Calculated properties

* V5MnNi4 (P4/mmm): MACE-MPA-0 (machine-learned potential) isotropic shear modulus μ (Hill approximation) 45.35 GPa, polycrystalline Young's modulus (Hill) 124.5 GPa, single-crystal elastic constant C11 283.9 GPa, single-crystal elastic constant C12 90.93 GPa, single-crystal elastic constant C13 124.4 GPa, single-crystal elastic constant C33 218.9 GPa
* CrIr3 (Pm-3m): HSE (remark: doubtful) average DOS within approximately ±0.2 eV of the Fermi level 0.496 states/eV per atom, spin polarisation near the Fermi level 40.93 %, maximum local spin moment 2.899 Bohr magnetons